| compound | space group | case | functional | remark | result |
|---|---|---|---|---|---|
| W6AlGa2C3 | Cm | - | r2SCAN | doubtful: the k-mesh, or the interpolation on it, may be too coarse | highest Γ-point phonon frequency of the simulation cell 708.6 cm^-1 |
| CoNiVSi3 | I212121 | - | r2SCAN | - | highest Γ-point phonon frequency of the simulation cell 427.2 cm^-1; excess enthalpy over a mechanical mixture of P-4m2 Co2VSi3 and P-4m2 Ni2VSi3 -52.35 meV/atom |
| NiCoGe4 | Cmmm | - | SevenNet-l3i5 (machine-learned potential) | doubtful: it relaxed to a cell whose proportions differ from the given one's by over 8% | highest Γ-point phonon frequency of the simulation cell 330.1 cm^-1 |
| NaCl | P63/mmc | - | r2SCAN | - | highest Γ-point phonon frequency of the simulation cell 208.9 cm^-1 |
| MoRh | P4/mmm | - | PET-OMAD-S (machine-learned potential) | - | highest Γ-point phonon frequency of the simulation cell 228.1 cm^-1 |
| Mn4Ru2Al3Ga3 | I4/mmm | - | PET-OMat-S (machine-learned potential) | - | highest Γ-point phonon frequency of the simulation cell 320.7 cm^-1 |
| ordered GaAs0.5P0.5 | Cmmm | - | r2SCAN | - | highest Γ-point phonon frequency of the simulation cell 386.4 cm^-1; excess enthalpy over a mechanical mixture of P42/mnm GaAs and P42/mnm GaP 4.050 meV/atom |
| FeTaO4 | I-4m2 | -3.6% biaxial strain in the (001) plane | r2SCAN | - | highest Γ-point phonon frequency of the simulation cell 1021 cm^-1; strain energy 31.96 meV/atom; half-trace of the in-plane stress tensor (compression negative) -11.32 GPa |
| CaYAu2Li2 | Cm | - | PET-MAD-S 1.6 (machine-learned potential) | - | highest Γ-point phonon frequency of the simulation cell 381.9 cm^-1; excess enthalpy over a mechanical mixture of Imm2 CaAuLi and Imm2 YAuLi -5.875 meV/atom |
| AgAlS2 | P-4m2 | - | PBEsol | - | highest Γ-point phonon frequency of the simulation cell 456.3 cm^-1 |
| stannite Cu2ZnSnSe4 | - | - | r2SCAN | - | highest Γ-point phonon frequency of the simulation cell 227.6 cm^-1 |
| A15 Mo3Al | Pm-3n | - | PBEsol | - | highest Γ-point phonon frequency of the simulation cell 354.7 cm^-1; VRH Poisson's ratio 0.269; longitudinal wave velocity of the polycrystalline aggregate 6.866 km/s; S-wave velocity of the polycrystalline material 3.858 km/s; Debye temperature derived from elastic moduli 520.0 K |
| Zn2SnSiSb2P2 | P1 | - | HSE06 | - | highest Γ-point phonon frequency of the simulation cell 449.3 cm^-1; excess enthalpy over a mechanical mixture of I-4 Zn2SnSiP4 and I-4 Zn2SnSiSb4 32.62 meV/atom |
| SnHfO3 | R3c | on the lattice of ZnHfO3 | r2SCAN | - | highest Γ-point phonon frequency of the simulation cell 994.5 cm^-1 |
| YAuSO | Cm | - | r2SCAN | - | highest Γ-point phonon frequency of the simulation cell 539.7 cm^-1 |
| ordered Zn0.5Cd0.5Te | Pmn21 | - | SOGGA11 | - | highest Γ-point phonon frequency of the simulation cell 177.2 cm^-1; excess enthalpy over a mechanical mixture of P42/mnm ZnTe and P42/mnm CdTe 18.63 meV/atom |
| ordered K0.5Rb0.5F2 | Cmmm | - | PBEsol | - | highest Γ-point phonon frequency of the simulation cell 427.6 cm^-1 |
| CuAlSeS | Cc | - | HSE06 | - | highest Γ-point phonon frequency of the simulation cell 432.2 cm^-1; excess enthalpy over a mechanical mixture of I-42d CuAlSe2 and I-42d CuAlS2 5.730 meV/atom |
| MgBeC4 | Cmmm | - | rVV10 | - | highest Γ-point phonon frequency of the simulation cell 1964 cm^-1 |
| K2PdCl3Br | Amm2 | - | vdW-DF-cx | - | highest Γ-point phonon frequency of the simulation cell 324.3 cm^-1 |
| HfZrV2Ge2 | P4mm | - | PET-OMat-S (machine-learned potential) | - | highest Γ-point phonon frequency of the simulation cell 294.7 cm^-1; excess enthalpy over a mechanical mixture of P4/nmm HfVGe and P4/nmm ZrVGe 0.673 meV/atom |
| ordered Cd0.25Hg0.75Te | I-42m | - | LDA | - | highest Γ-point phonon frequency of the simulation cell 158.1 cm^-1 |
| CsPbCl3 | Cmcm | - | HSE06 | - | highest Γ-point phonon frequency of the simulation cell 221.7 cm^-1 |
| SrAl2B2O7 | R32 | - | r2SCAN | - | highest Γ-point phonon frequency of the simulation cell 1290 cm^-1 |